Computed values

When a (021) slab of sodium bismuth tantalum oxide Na₆BiTaO₈ (P2, #3) is calculated with r²SCAN, the E_surf is 0.77 J/m^2.
We ran r²SCAN on a (100) slab of manganese hafnium nitride MnHfN₂ (Pna2₁, #33) and found that its E_surf is 1.77 J/m^2.
When a (112̄0) slab of holmium gallium antimonide Ho₈Ga₁₅Sb (P6̄m2, #187) is calculated with r²SCAN, the E_surf is 1.25 J/m^2.
We ran r2SCAN+rVV10 on BN(213̄0) (P6₃mc, #186) and found that its E_surf is 2.96 J/m^2.
We ran r2SCAN+rVV10 on the (02-21) surface of Pt2MoP7F24 (R3m) and found that its E_surf is 0.14 J/m^2.
When intermetallic LaNi₂Ir₃(101̄1) (P6/mmm, #191) (no spin) is calculated with r²SCAN, the E_surf is 2.23 J/m^2.
We ran r²SCAN on the (110) surface of Rb2NaYH6 (Fm-3m) and found that its E_surf is 0.30 J/m^2.
We ran r²SCAN on a (0001) slab of hafnium tantalum thallium boride Hf₃TaTl₂B₆ (P3m1, #156) and found that its E_surf is 0.46 J/m^2.
When a (101) slab of scandium tantalum germanide ScTaGe (Pnma, #62) is calculated with r²SCAN, the E_surf is 1.62 J/m^2.
We ran r²SCAN on a (001) slab of cesium lanthanum titanium oxide CsLaTi₂O₆ (P4/mmm, #123) (remark: may be polar) and found that its E_surf is 1.41 J/m^2.
When KCu₁₅InGa₈Al₇Te₃₂(11̄0) (P1, #1) is calculated with r²SCAN, the E_surf is 0.30 J/m^2.
When intermetallic LiHfAl₂(311) (Fm3̄m, #225) is calculated with GGA-PBEsol (remark: perhaps lowered by a distortion), the E_surf is 1.31 J/m^2.
When the (103) surface of Cu2AsO4 (I41/amd) is calculated with r²SCAN, the E_surf is 0.50 J/m^2.
We ran r²SCAN on the (110) surface of Zn2Ge3O8 (P4332) and found that its E_surf is 1.24 J/m^2.
We ran r2SCAN+rVV10 on a (110) slab of lithium magnesium chloride Li₂MgCl₄ (Fd3̄m, #227) and found that its E_surf is 0.41 J/m^2.
We ran r²SCAN on a (001) slab of nickel aluminum silicide Ni₈Al₂Si (I4/mmm, #139) (no spin) and found that its E_surf is 2.46 J/m^2.
We ran r2SCAN+rVV10 on the (102) surface of Mg2HgZnSe4 (I-42m) and found that its E_surf is 0.53 J/m^2.
We ran r²SCAN on the (100) surface of Sc2HfO5 (C2/c) and found that its E_surf is 1.40 J/m^2.
We ran r²SCAN on Co₄Sc₃Cr₂V₃O₁₆(001) (P2₁, #4) and found that its E_surf is 1.28 J/m^2.
When a (010) slab of strontium carbide Sr₂C₃ (C2/m, #12) is calculated with r2SCAN+rVV10, the E_surf is 0.74 J/m^2.
When Li₂AgSbS₄(112) (I4̄2m, #121) is calculated with r²SCAN, the E_surf is 0.44 J/m^2.
We ran r²SCAN on Zn₈Be₈Ge₁₅WN₃₂(101) (P4̄, #81) and found that its E_surf is 1.81 J/m^2.
When the (110) surface of Ni2ZnGe (Fm-3m) (no spin) is calculated with r²SCAN, the E_surf is 1.14 J/m^2.
We ran r²SCAN on the (112) surface of tetragonal CrB (I41/amd) and found that its E_surf is 2.79 J/m^2.